First-principles data

When a (100)-oriented surface of Hf$_{4}$NiGe (space group I422) (6.5 Å film) is calculated with DFT-PBEsol, the workfunction is 3.25 eV.
We ran r2SCAN+rVV10 on Co$_{7}$Cu (space group Fm$\bar{3}$m) and found that its electronic density of states near the Fermi level (within about 0.4 eV) is 0.887 states/eV per atom, its spin polarization P close to the Fermi level is -70.91 % and its maximum local spin moment is 1.917 μ_B.
We ran hybrid DFT (HSE06) on V$_{\mathrm{In}}^{0}$ (site 3 of 3) in CoIn$_{6}$ (space group P4/mmm) (28-atom cell, In-rich) (remark: doubtful: it includes the strain energy of another functional's geometry) and found that its formation energy E$_{f}$ is 0.09 eV.
When Ta$_{\mathrm{Zr}}$ in ZrCu$_{2}$Sn (space group P6$_{3}$/mmc) (1 in 8) is calculated with r2SCAN+SOC (remark: doubtful: it includes the strain energy of another functional's geometry), the substitution energy E$_{sub}$ is 2.41 eV.